Computed values

| formula | space group | system | functional | defect formation energy [eV] |
|---|---|---|---|---|
| UPt3 | P63/mmc | neutral U vacancy, U-rich | DFT-r2SCAN | 4.88 |
| rhombohedral Mg<sub>4</sub>ZnSe<sub>5</sub> | R3m, no. 160 | neutral Mg-site vacancy (V<sub>Mg</sub>), Mg-rich conditions | DFT-r2SCAN | 5.49 |
| LuZr2N3 | Immm | neutral N vacancy, N-rich | DFT-r2SCAN | 3.94 |
| tetragonal Cd<sub>5</sub>Te<sub>4</sub>Se | I-4, no. 82 | neutral Cd-site vacancy (V<sub>Cd</sub>), Cd-rich conditions | r2SCAN+rVV10 | 2.91 |
| rhombohedral RhSn<sub>6</sub>Ir<sub>3</sub>S<sub>6</sub> | R-3, no. 148 | neutral S-site vacancy (V<sub>S</sub>), S-rich conditions | DFT-r2SCAN | 3.39 |
| PrIr2Ga2 | P4/nmm | neutral praseodymium-site vacancy, Pr-rich conditions | DFT-r2SCAN | 4.66 |
| tetragonal La<sub>5</sub>AgSe<sub>8</sub> | I-4, no. 82 | neutral La-site vacancy (V<sub>La</sub>), La-rich conditions | r2SCAN+rVV10 | 7.35 |
| La3Ag8Al3 | C2/m | neutral La vacancy, La-rich | DFT-r2SCAN | 2.93 |